DFT results

wurtzite GaN, gallium-site sodium (Na_Ga), charge +1, spin 3/2, about C3v symmetry, nucleus: Ga with 4 N at 1.94 to 1.95 Å, 3.45 Å from the atom with the most spin, mean of 3 alike by DFT-HSE06 (remark: the isotropic part lacks core polarization) => ⁶⁹Ga principal hyperfine coupling constant (smallest in magnitude) -3.09 MHz, middle principal value of A(⁶⁹Ga) by magnitude -3.66 MHz, principal value of A(⁶⁹Ga) with the greatest magnitude -3.79 MHz